SiCl3I on Si-terminated TaSi2(10-12) was studied in detailed balance with unit sticking on optB88-vdW//rev-vdW-DF2 (remark: the same calculation in rev-vdW-DF2 missed its lab check on binding energies), where its log10 of the desorption rate constant in s⁻¹ at 200 °C equals 10.9, its log10 of the desorption rate constant in s⁻¹ at 300 °C equals 11.8 and its log10 of the desorption rate constant in s⁻¹ at 400 °C equals 12.5.
Within detailed balance with unit sticking on optB88-vdW//rev-vdW-DF2, SiCl2(ads) on Si-terminated WSi2(112), tetragonal phase (remark: the same calculation in rev-vdW-DF2 missed its lab check on binding energies) is found to have a log10 of the desorption rate constant in s⁻¹ at 200 °C of -5.0, a log10 of the desorption rate constant in s⁻¹ at 300 °C of -1.2 and a log10 of the desorption rate constant in s⁻¹ at 400 °C of 1.4.
Within detailed balance with unit sticking on r2SCAN+rVV10//rev-vdW-DF2, a single adsorbed F atom on Si-terminated PtSi(011), cell axes ordered b < a < c (remark: the same calculation in rev-vdW-DF2 missed its lab check on binding energies) is found to have a log10 of the desorption rate constant in s⁻¹ at 200 °C of -45.6, a log10 of the desorption rate constant in s⁻¹ at 300 °C of -35.1 and a log10 of the desorption rate constant in s⁻¹ at 400 °C of -27.7.
Within detailed balance with unit sticking on r2SCAN+rVV10//rev-vdW-DF2, Ir(C2H4)2Cp adsorbed on Ir(211) (remark: the same calculation in rev-vdW-DF2 missed its lab check on binding energies; some starts fell apart, so it may be short-lived) is found to have a log10 of the desorption rate constant in s⁻¹ at 200 °C of -26.0, a log10 of the desorption rate constant in s⁻¹ at 300 °C of -17.9 and a log10 of the desorption rate constant in s⁻¹ at 400 °C of -12.3.
Within detailed balance with unit sticking on rev-vdW-DF2, CH3NCH2 on Si-terminated h-MoSi2(10-11) (remark: this method missed its lab check on binding energies) is found to have a log10 of the desorption rate constant in s⁻¹ at 200 °C of -1.7, a log10 of the desorption rate constant in s⁻¹ at 300 °C of 1.8 and a log10 of the desorption rate constant in s⁻¹ at 400 °C of 4.2.
the Zn(C2H5)(acac) surface species on the (111) facet of Ni (acac: acetylacetonate) was studied in detailed balance with unit sticking on rev-vdW-DF2 (remark: this method missed its lab check on binding energies; some starts fell apart, so it may be short-lived), where its log10 of the desorption rate constant in s⁻¹ at 200 °C equals -1.4, its log10 of the desorption rate constant in s⁻¹ at 300 °C equals 2.2 and its log10 of the desorption rate constant in s⁻¹ at 400 °C equals 4.7.
(CH3)2NNH2_ad on N-term. ε-TaN(10-11) was studied in detailed balance with unit sticking on optB88-vdW//rev-vdW-DF2 (remark: the same calculation in rev-vdW-DF2 missed its lab check on binding energies), where its log10 of the desorption rate constant in s⁻¹ at 200 °C equals -3.9, its log10 of the desorption rate constant in s⁻¹ at 300 °C equals -0.1 and its log10 of the desorption rate constant in s⁻¹ at 400 °C equals 2.5.
Al/Rh-terminated RhAl(110) with adsorbed AlH(CH3)F was studied in detailed balance with unit sticking on r2SCAN+rVV10//rev-vdW-DF2 (remark: the same calculation in rev-vdW-DF2 missed its lab check on binding energies), where its log10 of the desorption rate constant in s⁻¹ at 200 °C equals -14.7, its log10 of the desorption rate constant in s⁻¹ at 300 °C equals -9.2 and its log10 of the desorption rate constant in s⁻¹ at 400 °C equals -5.3.
Within detailed balance with unit sticking on optB88-vdW//rev-vdW-DF2, the CHCCHCHCCH adsorbate on Ru(10-11) (remark: the same calculation in rev-vdW-DF2 missed its lab check on binding energies) is found to have a log10 of the desorption rate constant in s⁻¹ at 200 °C of -47.5, a log10 of the desorption rate constant in s⁻¹ at 300 °C of -35.6 and a log10 of the desorption rate constant in s⁻¹ at 400 °C of -27.4.
Al/Ir-terminated IrAl(110) with adsorbed CH2NH was studied in detailed balance with unit sticking on optB88-vdW//rev-vdW-DF2 (remark: the same calculation in rev-vdW-DF2 missed its lab check on binding energies), where its log10 of the desorption rate constant in s⁻¹ at 200 °C equals 1.9, its log10 of the desorption rate constant in s⁻¹ at 300 °C equals 4.7 and its log10 of the desorption rate constant in s⁻¹ at 400 °C equals 6.7.
Within detailed balance with unit sticking on rev-vdW-DF2, AlF adsorbed on Al-terminated Al3Ta(110) (remark: this method missed its lab check on binding energies) is found to have a log10 of the desorption rate constant in s⁻¹ at 200 °C of 2.3, a log10 of the desorption rate constant in s⁻¹ at 300 °C of 4.5 and a log10 of the desorption rate constant in s⁻¹ at 400 °C of 6.0.
Within detailed balance with unit sticking on optB88-vdW//rev-vdW-DF2, SiH3OH on Si-terminated Mo3Si(110) (remark: the same calculation in rev-vdW-DF2 missed its lab check on binding energies) is found to have a log10 of the desorption rate constant in s⁻¹ at 200 °C of 2.8, a log10 of the desorption rate constant in s⁻¹ at 300 °C of 5.3 and a log10 of the desorption rate constant in s⁻¹ at 400 °C of 7.1.
CpH adsorbed on Mo/N-terminated β-Mo2N(001) was studied in detailed balance with unit sticking on RPBE//rev-vdW-DF2 (remark: the same calculation in rev-vdW-DF2 missed its lab check on binding energies), where its log10 of the desorption rate constant in s⁻¹ at 200 °C equals 6.1, its log10 of the desorption rate constant in s⁻¹ at 300 °C equals 8.3 and its log10 of the desorption rate constant in s⁻¹ at 400 °C equals 9.8.
Within detailed balance with unit sticking on r2SCAN+rVV10//rev-vdW-DF2, NiCp2 adsorbed on Ni-terminated δ-Ni2Si(100) (axes b < a < c) (remark: the same calculation in rev-vdW-DF2 missed its lab check on binding energies) is found to have a log10 of the desorption rate constant in s⁻¹ at 200 °C of 1.4, a log10 of the desorption rate constant in s⁻¹ at 300 °C of 4.3 and a log10 of the desorption rate constant in s⁻¹ at 400 °C of 6.3.
Within detailed balance with unit sticking on rev-vdW-DF2, SiH3F on the silicon-terminated IrSi(011) surface, Miller index referred to axes b < a < c (remark: this method missed its lab check on binding energies; some starts fell apart, so it may be short-lived) is found to have a log10 of the desorption rate constant in s⁻¹ at 200 °C of 12.2, a log10 of the desorption rate constant in s⁻¹ at 300 °C of 12.6 and a log10 of the desorption rate constant in s⁻¹ at 400 °C of 12.8.
SiCl2 on Si-terminated NiSi2(111) was studied in detailed balance with unit sticking on RPBE//rev-vdW-DF2 (remark: the same calculation in rev-vdW-DF2 missed its lab check on binding energies), where its log10 of the desorption rate constant in s⁻¹ at 200 °C equals 5.2, its log10 of the desorption rate constant in s⁻¹ at 300 °C equals 7.1 and its log10 of the desorption rate constant in s⁻¹ at 400 °C equals 8.5.